DFT results

Sr2NI(0001) [R-3m]/ZrSiO4(100) [I4_1/amd] heterostructure by r2SCAN+rVV10 with HSE06 band edges -> hole barrier from Sr2NI into ZrSiO4 2.87 eV, electron barrier from ZrSiO4 into Sr2NI -0.816 eV
P-6m2 NbN(10-10) on P21/c LaVO4(011) by r2SCAN+rVV10 with HSE06 band edges (remark: this method failed a lab check: a barrier's change between two metals on one substrate) -> n-type SBH 2.00 eV, p-type SBH 3.12 eV
P63/mmc Ta3AlC2(0001) on P42/mnm MoO2(100) by r2SCAN+rVV10 -> W_sep 3.74 J m⁻², minimum interfacial distance 1.95 Å, contact potential across the interface -1.23 eV
Ni(111)/monolayer WS2 junction by r2SCAN+rVV10 with HSE06 band edges (remark: this method failed a lab check: a barrier's change between two contacts, against spectra) -> n-type SBH 0.819 eV, p-type SBH 1.25 eV
Rh3Sn on top of a-HfO2 by r2SCAN (remark: a learned potential made the glass; this method failed a lab check: effective work function on HfO₂) -> WF_eff 4.46 eV
ThNi2(10-10) [P6/mmm] on GdSb(100) [Fm-3m] by r2SCAN+rVV10 -> W_sep 2.61 J m⁻², minimum interfacial distance 2.48 Å, contact potential across the interface 0.577 eV
La3AlGe (031) surface (Pmc2_1) by r2SCAN -> E_surf 0.94 J m⁻²
KNbO3(100) [Amm2] on BaSnO3(100) [Pm-3m] by r2SCAN+rVV10 -> W_sep 1.18 J m⁻², minimum interfacial distance 2.07 Å, dipole potential step across the interface -2.23 eV
Ca3VN3(010) [Cmcm]/B(10-11) [R-3m] heterostructure by r2SCAN+rVV10 with HSE06 band edges -> hole barrier from Ca3VN3 into B -0.983 eV, electron barrier from B into Ca3VN3 -1.13 eV
Fm-3m Au(100) on P42/mnm FeGa3(001), fit 2 by r2SCAN+rVV10 -> minimum interfacial distance 2.41 Å, dipole potential step across the interface 0.898 eV
Ru(0001) on Ta2O5(111) (B-type pentoxide structure) by r2SCAN+rVV10 with HSE06 band edges -> n-type SBH 1.09 eV
Ti4GeSi7 (I212121), (101) surface by r2SCAN -> E_surf 1.92 J m⁻²